With SCAN+rVV10, we obtain for β-silver gallium oxide (remark: doubtful: it includes the strain energy of another functional's geometry) a formation energy of -1.4 eV per atom.

Calculations on Mg3CdZn4S8 (P3m1) with DD-r²SCANH yield a computed widest gap near the Fermi level of 3.641 eV and a computed gap between filled and empty levels of 3.641 eV.

Calculations on the neutral point defect V(Pt) (next to 4 Ag and 8 Pt) in ZrPt6Ag (No. 123) (supercell of 32 atoms) with DFT (LDA) yield a density of states within about 0.4 eV of the Fermi level of 0.796 states/eV per atom.

Calculations on As substituting for Ge (site 1 of 5) in Sn5Ge5Si2 (P3m1) (1 in 15) with DFT-HSE06 yield a computed gap between filled and empty levels of 0.000 eV.

Calculations on a (010)-oriented surface of LaScC (No. 59) (film thickness 9.2 Å) with vdW-DF3-opt1 yield a density of states within about 0.2 eV of the Fermi level of 1.037 states/eV per atom.

With DFT-PBEsol, we obtain for the point defect Pd(Co) in MnCo2CSn (No. 123) (substitution level 1/12) (remark: doubtful) a density of states within about 0.4 eV of the Fermi level of 0.797 states/eV per atom, a spin polarisation near the Fermi level of -14.08 %, a net spin moment of the cell of 3.204 μB and a largest spin moment on one atom of 0.682 μB.

Calculations on a (10-10)-oriented surface of In3Se (No. 166) (film thickness 5.7 Å) with DFT-PBEsol yield a work function of 4.0 eV.

With PET-OMAD-S (machine-learned potential), we obtain for the point defect Si(C) (next to 2 W) in YWC2 (No. 62) (substitution level 1/16) a substitution energy of 1.8 eV.

Calculations on the (100) surface of In8Se (I4/mmm) (11.3 Å film) with DFT-r2SCAN yield a mean distance to the nearest neighbour of 3.089 Å, a distance between the film's outermost nuclei of 9.458 Å and a shortest distance between two atoms of 2.970 Å.

With DFT-r2SCAN, we obtain for a (10-10)-oriented surface of Zr3Ti3GeSi2 (No. 189) (film thickness 6.1 Å) a density of states within about 0.2 eV of the Fermi level of 1.386 states/eV per atom.

With PET-MAD-S 1.6 (machine-learned potential), we obtain for the point defect Sr(Y) (next to 12 Y) in CaY3 (No. 187) (substitution level 1/27) a substitution energy of 0.8 eV.

With r²SCAN+D3(BJ), we obtain for Zr substituting for Ti (3-fold site) in Ti2Mo2S7Te (P3m1) (1 in 8) a substitution energy of -0.1 eV.